With r2SCAN+rVV10//rev-vdW-DF2, we obtain for the reaction HCOOH* + O* → HCOO* + OH* on Ru(10-15) precovered with 8.9 O per nm² (1.35 nm² cell) (remark: the same calculation in rev-vdW-DF2 missed its lab check on clean surfaces' barriers; the layer rearranges into a higher form than its reference, and a lower one may exist; the search may have missed a lower arrangement of the layer) a reverse activation barrier from the separately adsorbed products of 0.97 eV and an ETS(covered) − ETS(clean), both relative to the gas phase of 1.26 eV. With DD-r2SCAN, we obtain for substitutional antimony on the lanthanum site (Sb_{La}) in A-type lanthanum oxide (total magnetic moment 1 μB for q = -1 and 0 μB for q = -2, metastable configuration at q = -1) (remark: one charge is never the lowest (negative U); such values missed their lab check) a reorganisation energy λ for q = -1, starting at the q = -2 equilibrium geometry of 1.01 eV, a HR factor, q = -1, starting at the q = -2 geometry of 40, a ħΩ (charge -1, -1/-2 configuration coordinate) of 20 meV, a reorganisation energy λ for q = -2, starting at the q = -1 equilibrium geometry of 1.15 eV, a HR factor, q = -2, starting at the q = -1 geometry of 41 and a ħΩ (charge -2, -1/-2 configuration coordinate) of 24 meV. With r2SCAN ΔSCF on r2SCAN+rVV10 geometries, we obtain for a C atom (in a molecule with no bond to the surface; bonded to H, C and N; C-C 1.37 Å, C-N 1.37 Å) of intact adsorbed imidazole on Si(100)-(2×1), with one OH and one H on each dimer, and every OH on the same side of the row (coverage 0.85 per nm²) (remark: the surface is metastable, as it has a lower form) a C 1s binding energy (referenced to the vacuum level of the adsorbate-free surface, calibrated to one measured line) of 291.00 eV. With r2SCAN, we obtain for Ca on Si's site in Ti5Si3 (P63/mcm) a local magnetic moment on Ca of 0.12 Bohr magnetons, a V_rel of 14.4 Å^3, a shortest Ca-Ti interatomic distance of 2.69 Å and a shortest Ca-Si interatomic distance of 2.97 Å. Calculations on an ordered monolayer of the amine C8H19N (R-NH2 → RNH2*, R = octyl) on (111) face of bare gold (4.58 molecules/nm², 1 per cell) with optB88-vdW on rev-vdW-DF2 geometries (remark: not checked against measurements; noisy by about 0.05 eV; without the herringbone reconstruction) yield a substrate workfunction (WF) before SAM deposition of 5.46 eV. Calculations on the complex formed by substitutional phosphorus on the silicon site and substitutional titanium on the hafnium site (P_{Si}–Ti_{Hf}) in hafnium silicate (HfSiO4) (I4_1/amd) (charge -1, spin 1, about Cs symmetry, nucleus: Hf with 8 O at 2.12 to 2.31 Å, 3.6 Å from the atom with the most spin) with HSE06 yield a net unpaired spin inside the atomic Voronoi polyhedron of 0.006 electrons and a d-projected spin magnetization within the atom's PAW sphere of 0.006 electrons. Calculations on H-doped α-Ga2O3 (R-3c) with 2.08% of the O sites substituted (1.3×10²¹ cm⁻³) (neutral dopants arranged periodically, fixed undoped r2SCAN cell, without spin-orbit interaction) with LAK on r2SCAN geometries (remark: not checked against measurements; the Fermi level is uncertain) yield a height of the Fermi level above the conduction band bottom of 0.890 eV. Calculations on an O atom (bonded to 1 In and 2 Ga at 1.89 to 2.09 Å) in amorphous In-Ga oxide (In:Ga = 1:2) (defect-free, quenched sample 5) with LAK on r2SCAN geometries (remark: such values missed their lab check; a learned potential made the glass) yield an electric quadrupole coupling constant C_Q of the O-17 nucleus of 4.26 MHz. With PBEsol on r2SCAN+rVV10 geometries, we obtain for a polar o-phase (Pca21) Hf0.5Zr0.5O2 (111) film with 6 layers of metal ions and vacuum on both sides (polar axis c, Hf and Zr in alternate planes, with 1 × (OH⁻ added on the positive face and H⁺ added on the negative face), doped with 1 Sr for Hf and 1 O vacancy per 45 Å² cell, dopants in the outermost cation layer at the polarization's negative face) (remark: the same calculation in r2SCAN+rVV10 missed its lab check; includes a lasting rearrangement of the host; the doped film is only metastable with the dopants in the middle; includes a rearrangement of a face with the dopants in the middle) a segregation energy from the film center, negative if favorable of -2.231 eV per Sr. With ωB97M-V//ωB97X-D3(BJ), we obtain for the product complex of the gas-phase ligand exchange Cu(acac)2 + Al(C2H5)3 → Cu(C2H5)(acac) + Al(C2H5)2(acac) (doublet; acac: acetylacetonate) (remark: not checked against measurements) an enthalpy relative to the separated reactants at 298 K of -155.0 kJ/mol. With r2SCAN, we obtain for an O atom (bonded to 1 In, 2 Ga and 1 Zn; 3.34 Å from the defect) at two interstitial H from a split H2 (charge 0; as one H on metal and a hydroxyl; the metals nearest to either H are Zn at 1.7 Å, Zn at 1.8 Å, Zn at 2.2 Å, In at 2.6 Å and In at 2.8 Å) in amorphous In-Ga-Zn-O (In:Ga:Zn = 2:1:3) (remark: not checked against measurements; a learned potential made the glass; with the core hole its sign may differ) an O 1s XPS binding energy shift (initial-state approximation) referenced to the mean of all O sites in the defect-free film of 0.49 eV and a change in the atom's initial-state O 1s binding energy on introducing the defect of 0.05 eV. Calculations on substitutional silver on the gold site (Ag_{Au}) in purple plague (AuAl2) (Fm-3m) with r2SCAN yield a Bader charge on Ag of -3.04 e, a local magnetic moment on Ag of 0 Bohr magnetons, a V_rel of 0.9 Å^3 and a shortest Ag-Al interatomic distance of 2.61 Å. With RPBE//rev-vdW-DF2, we obtain for the reaction AlCl3* → AlCl2* + Cl* on Al/Co-terminated CoAl(110) precovered with 14.3 Al per nm² (0.91 nm² cell) (remark: the clean surface's value is doubtful) an ETS(covered) − ETS(clean), both relative to the gas phase of -1.00 eV. Calculations on the etch step *NbCl3 + *Cl → NbCl4(g) (the Nb is an adatom, and takes Cl from the terrace) on Nb(110) with its terrace covered by 3.3 Cl per nm² (lateral cell area of 1.23 nm²) with r2SCAN+rVV10 (remark: not checked against measurements; a higher saddle may lie on the way; the open-shell product is less sure; the saddle may be that of another motion) yield an overall barrier height with desorption, max(Ej − Ei) for state j after state i of 6.02 eV. Calculations on a free-standing (001) film of 6 cation layers cut from α-PbO2-type (Pbcn) SnO2 (indexed on a 4.7 × 5.7 × 5.2 Å cell, 2×1 cell, with 3 HF taken up on each face per 54 Å² cell) with LDA on r2SCAN+rVV10 geometries (remark: not checked against measurements; sensitive to the arrangement of H) yield a magnitude of the vacuum-level step across the film of 0.00 eV. With HSE06 on r2SCAN geometries, we obtain for an In atom (bonded to 5 O; 3.42 Å from the defect) at an O vacancy with one H 2.7 Å away (charge -1; as H on metal; the missing O was bonded to 2 In and 2 Zn; the metals nearest to the vacant site are In at 1.7 Å, Zn at 1.9 Å, In at 2.0 Å, Zn at 2.7 Å and Ga at 3.6 Å) in amorphous In-Ga-Zn-O (In:Ga:Zn = 5:1:6) (remark: such values missed their lab check, which had only other elements; a learned potential made the glass; it may ionize in a larger cell; metals trap two of the electrons, and in HSE06 such forms are almost never as stable as charge +1) a ¹¹⁵In quadrupolar coupling constant C_Q of 202 MHz.